Formula	Symmetry	Method	Result
Pr2Ni7P4	Pmn21	DFT (r2SCAN)	minimum Ni–P interatomic distance 2.13 Å; minimum Pr–P interatomic distance 2.95 Å
intermetallic Sc₂RhGa	P4/mmm, tetragonal	DFT (r2SCAN)	minimum Sc–Rh interatomic distance 2.80 Å; minimum Sc–Ga interatomic distance 2.89 Å
C₁₄H₁₃ClCuN₂O₆	P1̄, triclinic	r2SCAN+rVV10	minimum Cu–Cl interatomic distance 2.22 Å
LaNiIO₆	P312, trigonal	DFT (r2SCAN)	minimum I–O interatomic distance 1.89 Å; minimum Ni–O interatomic distance 2.05 Å; minimum La–O interatomic distance 2.44 Å